Q: What does GGA-PBE give for L12 YIn3?
A: The electronic density of states near the Fermi level (within about 0.2 eV) is 0.464 states/eV per atom, the G_VRH is 25.05 GPa, the Young's modulus E in the Hill approximation is 65.06 GPa, the C11 is 84.67 GPa, the C12 is 38.36 GPa and the C44 is 26.40 GPa.

Q: What does LDA give for an atomically thin sheet of ZrSeTe (uniaxial strain of +2% in the sheet plane, transverse to the shortest primitive vector, no Poisson relaxation)?
A: The electronic density of states near the Fermi level (within about 0.2 eV) is 0.255 states/eV per atom, the strain energy is 1.730 meV atom⁻¹ and the uniaxial stress as force per unit width (positive for tension) is 0.895 N/m.

Q: What does GGA-PBEsol give for LiFeP (space group P4/nmm, No. 129) (under uniaxial strain of -3% in the [001] direction)?
A: The electronic density of states near the Fermi level (within about 0.2 eV) is 0.512 states/eV per atom, the strain energy is 4.238 meV atom⁻¹ and the axial stress under uniaxial loading (tensile positive) is -3.443 GPa.

Task: estimate the rev-vdW-DF2 result for Cr2SSe (space group P4mm, No. 99) (in the Fe2SSe lattice).
Answer: electronic density of states near the Fermi level (within about 0.2 eV) 0.897 states/eV per atom, avg. Fermi velocity vF 2.334 10⁵ m/s, spin polarization ratio near the Fermi energy 43.28 % and largest on-site spin moment 0.445 μB

Q: What does LDA give for Au2AgIn2 (space group P3m1, No. 156) (+3% biaxial strain parallel to (0001)) (remark: doubtful)?
A: The electronic density of states near the Fermi level (within about 0.2 eV) is 0.368 states/eV per atom.

Q: What does LDA (VWN) give for tetragonal SRO (space group I4/mcm, No. 140) (+1.5% biaxial strain parallel to (110))?
A: The electronic density of states near the Fermi level (within about 0.2 eV) is 0.699 states/eV per atom, the spin polarization ratio near the Fermi energy is -12.08 % and the largest on-site spin moment is 0.806 μB.
Experimentally, unstrained SrRuO3 (perovskite, Pnma) has an ordered moment of 1.4 μB (for Ru, neutron diffraction).

Task: estimate the GGA-PBE result for BaTaO3 (space group Pm-3m) (+3% biaxial strain in the (111) plane).
Answer: electronic density of states near the Fermi level (within about 0.2 eV) 0.257 states/eV per atom, strain energy 20.15 meV atom⁻¹ and average in-plane normal stress (+ tensile, − compressive) 7.949 GPa

Task: estimate the GGA-PBEsol result for In2B2P3As (space group Pmm2, No. 25) (-0.75% biaxial strain parallel to (100)) (remark: doubtful).
Answer: electronic density of states near the Fermi level (within about 0.2 eV) 0.061 states/eV per atom